Computed values

Ba1 Se3 (001) [P-42_1m, No. 113] by r²SCAN -> surface energy σ 0.4 J m⁻²
Nb4GaB [Cmcm], (101) surface by r²SCAN -> surface energy σ 2.3 J m⁻²